Calculated properties

1. tetragonal Hf2TiRh (space group P4/mmm, No. 123): DFT-PBEsol (remark: without LO-TO splitting) top optical phonon 237 cm-1
2. tetragonal In2AsBi (space group I-42d, No. 122): DFT (r2SCAN) (remark: without LO-TO splitting) top optical phonon 206 cm-1